First-principles data

We ran DFT (r2SCAN) on H at the Rh(111)/TaN(0001) coincidence interface with N-terminated WC-type TaN (most stable interstitial site, one solute atom per 1.00 nm², matched at 16:13 surface cells, rotated by 13.9°, TaN strained by 1.5% and 1.5%) (remark: not checked against measurements; an idealized interface, with no sites tried inside the TaN) and found that its solute binding energy relative to an interstitial site in bulk Rh, negative if bound is -0.06 eV.